Task: estimate the HSE06 hybrid DFT result for O-deficient, Dy-doped monoclinic ZrO2 (P21/c), 6.25% of cation sites holding Dy and 1.56% of O sites empty for charge neutrality (fully relaxed, single Zr30Dy2O63 SQS) (remark: not checked against measurements; 4f levels left out).
Answer: calculated band gap (counting any defect levels) 5.24 eV